DFT results

compound	space group	method	result	measured
SnO2 (tin dioxide)	P6322	SevenNet-0 (machine-learned potential)	energy of formation -1.3 eV/atom	SnO2 (tetragonal, P42/mnm): formation enthalpy = -580.7 kJ/mol (298 K)
ordered ZrS1.25Se0.75	Pm	PBE+D3(BJ)	density of states within about 0.4 eV of the Fermi level 0.220 states/eV per atom	-